BiSbTe$_3$, neutral missing Bi atom in a sheet, 20-atom cell by DFT (PBEsol) (remark: doubtful: the moment doesn't fit the electron count, so bands are partly filled on this k-mesh) -> net spin magnetisation per cell 0.778 Bohr magnetons, highest spin magnetic moment among all atomic sites 0.066 Bohr magnetons